Q: What does r2SCAN+rVV10 give for C16H18Cu3N2O18P4 in P-1?
A: The density of states effective mass for electrons is 14 mₑ, the effective density of states at the conduction band edge at 300 K is 1.3e+21 cm^-3, the splitting between the lowest CB and the next like-spin CB is 0.16 eV, the hole DOS mass mdh is 19 mₑ, the valence band effective density of states Nv at 300 K is 2.1e+21 cm^-3 and the valence-band separation Ev1 − Ev2 within the VBM spin channel is 0.00 eV.

Q: What does r2SCAN+U give for CoAl3O6 in R3?
A: The density of states effective mass for electrons is 13 mₑ, the effective density of states at the conduction band edge at 300 K is 1.1e+21 cm^-3, the ΔE to next CB is 0.06 eV, the effective hole mass is 4.8 mₑ, the hole DOS mass mdh is 14 mₑ and the valence band effective density of states Nv at 300 K is 1.3e+21 cm^-3.

Task: estimate the r2SCAN result for Li2RaSiS4 in I-42m.
Answer: density of states effective mass for electrons 0.46 mₑ, effective density of states at the conduction band edge at 300 K 7.8e+18 cm^-3, ΔE to next CB 1.44 eV, effective hole mass 1.2 mₑ, hole DOS mass mdh 1.2 mₑ and valence band effective density of states Nv at 300 K 3.2e+19 cm^-3

Q: What does r2SCAN give for Nd2Ti2O7 in P21?
A: The density of states effective mass for electrons is 2.8 mₑ, the effective density of states at the conduction band edge at 300 K is 1.2e+20 cm^-3, the ΔE to next CB is 0.11 eV, the effective hole mass is 3.1 mₑ, the hole DOS mass mdh is 3.4 mₑ and the valence band effective density of states Nv at 300 K is 1.6e+20 cm^-3.

Q: What does r2SCAN+rVV10 give for C18H28CoF6O6 in P-1?
A: The density of states effective mass for electrons is 15 mₑ, the effective density of states at the conduction band edge at 300 K is 1.5e+21 cm^-3, the splitting between the lowest CB and the next like-spin CB is 0.14 eV, the energy separation to the opposite-spin conduction band minimum is 0.17 eV, the effective hole mass is 47 mₑ and the hole DOS mass mdh is 9.6 mₑ.

Q: What does r2SCAN give for Y3AlTiS7 in P63?
A: The density of states effective mass for electrons is 5.3 mₑ, the effective density of states at the conduction band edge at 300 K is 3.1e+20 cm^-3, the splitting between the lowest CB and the next like-spin CB is 0.34 eV, the effective hole mass is 1.0 mₑ, the hole DOS mass mdh is 5.1 mₑ and the valence band effective density of states Nv at 300 K is 2.8e+20 cm^-3.

Q: What does r2SCAN+U give for GaUCl5 in C2/c?
A: The density of states effective mass for electrons is 18 mₑ, the effective density of states at the conduction band edge at 300 K is 1.9e+21 cm^-3, the splitting between the lowest CB and the next like-spin CB is 0.00 eV, the energy separation to the opposite-spin conduction band minimum is 0.97 eV, the effective hole mass is 3.8 mₑ and the hole DOS mass mdh is 2.0 mₑ.

Task: estimate the r2SCAN+rVV10 result for CsLi2AcBi2 in P-3m1.
Answer: density of states effective mass for electrons 1.6 mₑ, effective density of states at the conduction band edge at 300 K 4.9e+19 cm^-3, ΔE to next CB 0.65 eV, effective hole mass 0.41 mₑ, hole DOS mass mdh 0.86 mₑ and valence band effective density of states Nv at 300 K 2e+19 cm^-3

Q: What does r2SCAN give for Li7N2I in R3m?
A: The density of states effective mass for electrons is 0.34 mₑ, the effective density of states at the conduction band edge at 300 K is 5e+18 cm^-3, the ΔE to next CB is 1.76 eV, the effective hole mass is 31 mₑ, the hole DOS mass mdh is 27 mₑ and the valence band effective density of states Nv at 300 K is 3.6e+21 cm^-3.

Q: What does r2SCAN give for MgO in Pm-3m?
A: The density of states effective mass for electrons is 0.31 mₑ, the effective density of states at the conduction band edge at 300 K is 4.4e+18 cm^-3, the effective hole mass is 1.1 mₑ, the hole DOS mass mdh is 3.8 mₑ and the valence band effective density of states Nv at 300 K is 1.9e+20 cm^-3.

Task: estimate the r2SCAN+rVV10 result for antimonselite (antimony(III) selenide).
Answer: density of states effective mass for electrons 0.18 mₑ, effective density of states at the conduction band edge at 300 K 1.9e+18 cm^-3, ΔE to next CB 0.40 eV, effective hole mass 0.74 mₑ, hole DOS mass mdh 0.82 mₑ and valence band effective density of states Nv at 300 K 1.9e+19 cm^-3

Q: What does r2SCAN+rVV10 give for Ag2SiSe3 in Cmc2_1?
A: The density of states effective mass for electrons is 0.16 mₑ, the effective density of states at the conduction band edge at 300 K is 1.6e+18 cm^-3, the ΔE to next CB is 1.02 eV, the effective hole mass is 0.83 mₑ, the hole DOS mass mdh is 1.4 mₑ and the valence band effective density of states Nv at 300 K is 4.2e+19 cm^-3.

Task: estimate the r2SCAN result for CaCu3(P2O7)2 in P21/c.
Answer: density of states effective mass for electrons 16 mₑ, effective density of states at the conduction band edge at 300 K 1.6e+21 cm^-3, splitting between the lowest CB and the next like-spin CB 0.26 eV, effective hole mass 8.5 mₑ, hole DOS mass mdh 8.0 mₑ and valence band effective density of states Nv at 300 K 5.6e+20 cm^-3

Task: estimate the r2SCAN+rVV10 result for C11H11NO3S2 in P-1.
Answer: density of states effective mass for electrons 7.4 mₑ, effective density of states at the conduction band edge at 300 K 5e+20 cm^-3, ΔE to next CB 0.09 eV, effective hole mass 24 mₑ, hole DOS mass mdh 17 mₑ and valence band effective density of states Nv at 300 K 1.7e+21 cm^-3

Q: What does r2SCAN+rVV10 give for K3La2CeSe6 in C2/m?
A: The density of states effective mass for electrons is 9.7 mₑ, the effective density of states at the conduction band edge at 300 K is 7.6e+20 cm^-3, the splitting between the lowest CB and the next like-spin CB is 0.00 eV, the energy separation to the opposite-spin conduction band minimum is 0.05 eV, the hole DOS mass mdh is 20 mₑ and the valence band effective density of states Nv at 300 K is 2.2e+21 cm^-3.

Q: What does r2SCAN+rVV10 give for C14H18Cl2N2Pt in P2_1/c?
A: The density of states effective mass for electrons is 13 mₑ, the effective density of states at the conduction band edge at 300 K is 1.1e+21 cm^-3, the ΔE to next CB is 0.00 eV, the effective hole mass is 5.8 mₑ, the hole DOS mass mdh is 11 mₑ and the valence band effective density of states Nv at 300 K is 9.5e+20 cm^-3.